Simulation summary

rubidium hafnium fluoride (RbHfF₅) in Cmce, #64, substitutional Sr on the Rb site (Sr_Rb), in the growth that favours it most
functional: r2SCAN with HSE06 band edges
remark: further charges may be stable
defect formation energy E^f for a mid-gap Fermi level: -1.43 eV

LaMn2Si2B in P4/mmm, (001) surface, ending in half a plane of La over Si
functional: DFT (r2SCAN)
m_loc of the uppermost Mn sites: 2.69 Bohr magnetons

BiPO4 in P21/m, Pb on Bi's site
functional: hybrid DFT (HSE06)
E(+1/0) - E_VBM: 1.03 eV
E_CBM - E(+1/0): 4.26 eV
E(0/−1) - E_VBM: 1.03 eV
E_CBM - E(0/−1): 4.26 eV

Sr₀.₅Ba₁.₅In₂O₅ in Ima2, #46, random alloy
functional: DFT (r2SCAN)
heat of mixing: 2.8 meV atom⁻¹
alloy interaction parameter: 0.068 eV per shared site
ρ: 6.19 g/cm³
volume in excess of the Vegard's law prediction: 0.1 %

SrCoZn2Ga in P4/mmm, (001) surface, ending in CoZn2 over SrGa and, on the other side, ending in SrGa over CoZn2
functional: DFT (r2SCAN)
γ_avg: 1.16 J/m²
isotropic part of the mean tensile surface stress: 2.0 N/m

barium nickel phosphide (BaNi₉P₅) in P6₃/mmc, #194, (0001) slab, top layer Ba, then P
functional: DFT (r2SCAN)
E_vac − EF: 2.34 eV

CuAlS₀.₅Te₁.₅ in I-42d, #122, random alloy
functional: hybrid DFT (HSE06)
calculated band gap Eg: 2.03 eV

Cs3NaMo2O8 in P-3m1, (01-11) surface, ending in half a plane of Cs over O, from the bulk band edges
functional: hybrid DFT (HSE06)
CBM depth below vacuum: 0.04 eV

ScTa4B6 in Cmmm, (021) surface, ending in half a plane of Sc over Ta
functional: DFT (r2SCAN)
outward displacement of the outermost Sc atoms relative to the slab centre: 0.03 angstrom

BPS4 in I222, Al on B's site, in the growth that favours it most
functional: r2SCAN+rVV10 with HSE06 band edges
defect formation energy E^f for a mid-gap Fermi level: 0.30 eV

C18H12F4MnN2O6 in P-1, (1-10) surface, ending in H (out of CH) over N, C (out of CF), H, C, C, H, C (out of CO2), C, half a plane of H and 2 H and, on the other side, ending in half a plane of H over H, 2 O (out of CO2), F (out of CF), C (out of CH) and C
functional: r2SCAN+rVV10
γ_avg: 0.22 J/m²
isotropic part of the mean tensile surface stress: 0.2 N/m

ordered Hf₀.₇₅Ti₀.₂₅O₂ in P-1, #2, (10-2) slab, top layer 5 O, then Hf₂O
functional: DFT (r2SCAN)
energy of filled surface states above the top of the valence band: 0.34 eV
tensile surface stress τ averaged over in-plane directions: 0.6 N/m

Bi₂Y₆SbTe₃ in C2/m, #12, (001) slab, top layer a half-occupied layer of Te, then Y and Bi
functional: r2SCAN+rVV10
E_vac − EF: 3.72 eV

6H-ZnS, substitutional Li on the Zn site (Li_Zn), site 2a at 0 0 0
functional: DD-RSH-CAM
remark: further charges may be stable
free-to-bound emission linewidth at room temperature (electron capture in charge state 0): 0.27 eV

Si2N2O in Cmc21, vacancy of Si next to interstitial H
functional: hybrid DFT (HSE06)
remark: the host may rearrange around v_Si–H_i(+1)
μ_spin(q = +1): 0 Bohr magnetons

rhodium sulfide (RhS₄) in P2₁/c, #14
functional: r2SCAN+rVV10
minimum S–S interatomic distance: 2.02 angstrom
closest Rh–S contact distance: 2.33 angstrom

BaLaAuTeSe2 in Cmcm, V on La's site, in the growth that favours it most
functional: r2SCAN+rVV10 with HSE06 band edges
remark: further charges may be stable
defect formation energy at the valence band maximum (q = +2): 1.63 eV
defect formation energy at the valence band maximum (q = +1): 1.18 eV
defect formation energy at the valence band maximum (q = 0): 1.20 eV
defect formation energy at the valence band maximum (q = -1): 1.76 eV

brannerite-type ZnV2O6 in C2/m, N on O's site, site 4i at 0.35 0 0.89
functional: hybrid DFT (HSE06)
E(+3/+2) - E_VBM: 1.62 eV
E_CBM - E(+3/+2): 2.20 eV

lithium indium molybdenum oxide (LiInMo₃O₈) in P3m1, #156, substitutional N on the O site (N_O), site 3d at 0.5 0.5 0.32
functional: r2SCAN with HSE06 band edges
E(+1/0) - E_VBM: 0.61 eV
E_CBM - E(+1/0): 2.07 eV
E(0/−1) - E_VBM: 1.14 eV
E_CBM - E(0/−1): 1.54 eV

powellite (MoCaO₄), interstitial H atom (Hᵢ)
functional: r2SCAN with HSE06 band edges
N_unpaired (q = +1): 0.00
N_unpaired (q = 0): 1
N_unpaired (q = -1): 0.00

BaMgAgGe2 in I4/mmm, random alloy
functional: DFT (r2SCAN)
mean nearest-neighbor Mg–Ge bond distance: 2.77 angstrom
mean nearest-neighbor Ag–Ge bond distance: 2.75 angstrom

iron antimonide (FeSb₂) in Pnnm, #58
functional: DFT (r2SCAN)
E_f: 0.07 eV atom⁻¹
expt.: formation enthalpy = -15.1 kJ/mol (298 K)

2H-FeAgO₂, (10-10) slab, top layer AgO₂, then 2 Fe
functional: r2SCAN+U
calculated surface gap: 1.35 eV

Ag2SO3 in P21/c, N on O's site, site 4e at 0.16 0.62 0.13
functional: r2SCAN with HSE06 band edges
N_unpaired (q = +1): 2
N_unpaired (q = 0): 1
N_unpaired (q = -1): 0.00